Q: What does revPBE give for MoWN2 [P3m1, trigonal]?
A: The minimum optical phonon frequency ω_min at the Γ point (imaginary modes negative) is 91.40 cm⁻¹.

Task: estimate the DFT (LDA) result for a freestanding sheet of PbSe.
Answer: minimum optical phonon frequency ω_min at the Γ point (imaginary modes negative) 36.72 cm⁻¹

Task: estimate the GFN1-xTB (tight binding) result for Al3P2As [Imm2, orthorhombic].
Answer: minimum optical phonon frequency ω_min at the Γ point (imaginary modes negative) 87.78 cm⁻¹

Task: estimate the PET-OMAD-S+D3(BJ) (machine-learned potential) result for a freestanding sheet of PtPdSe2S2 (+0.75% uniaxial strain along the shortest lattice vector).
Answer: minimum optical phonon frequency ω_min at the Γ point (imaginary modes negative) 95.03 cm⁻¹